First-principles data

Calculations on Nb₄O₁₃Tl₄ (space group Pmma) (element: Tl) with r2SCAN, with a core hole yield an average Tl 4f7/2 binding energy (core-hole method) of 116.89 eV and a maximum Tl 4f7/2 BE difference between sites of 0.81 eV.